Within r2SCAN meta-GGA, Ba2Au5Ga5 (Amm2, #38) is found to have a formation energy of -0.57 eV/atom.
Within r2SCAN+rVV10, Ba2YSb2 (Ibam) (remark: metallic, and in good metals electrons carry most of the heat) is found to have a bulk modulus divided by modulus of rigidity of 2.96, a longitudinal sound velocity of 3.13 km/s, a transverse speed of sound of 1.51 km/s, an average elastic wave velocity v_m of 1.70 km/s, a Debye temperature θ_D of 147 K and a lower limit of lattice thermal conductivity of 0.29 W/mK.
Ta3V(PO4)6 (P1, #1) was studied in r2SCAN+U, where its local magnetic moment on V equals 1.55 μ_B.
Within r2SCAN meta-GGA, Pd2TiSb (P4/mmm, #123) is found to have an average interband contribution to Im(ε) in the 800–2500 nm range of 36.
ScFe2In (Pmma, #51) was studied in r2SCAN meta-GGA, where its cell volume per atom equals 17.1 Å³ per atom.
Y6Ir5Ag (Immm, #71) was studied in r2SCAN meta-GGA, where its optical dielectric constant (real part, 633 nm) equals -6.1 and its imaginary relative permittivity (2nk) at 633 nm equals 11.
Within r2SCAN+rVV10, ordered W0.5Mo0.5S2 (P-6m2, #187) is found to have a shear modulus G of 41.4 GPa, an elastic modulus of 101 GPa, a Poisson's ratio (μ) of 0.22, a calculated density of 6.24 g cm⁻³, a bulk modulus (K) of 40.9 GPa and an A_U of 5.9.
La2MnFeO6 (P-1, #2) was studied in r2SCAN+U, where its magnitude of e²qQ/h at the Mn site equals 6.15 MHz, its highest pure quadrupole resonance frequency of manganese equals 1.80 MHz, its V_zz at the Fe nucleus equals 16.2 ×10²¹ V/m² and its quadrupole asymmetry parameter for iron equals 0.54.